DFT results

| compound | space group | functional | calculated smallest direct gap [eV] |
|---|---|---|---|
| GaLaO6Te | No. 163 | HSE | 5.35 |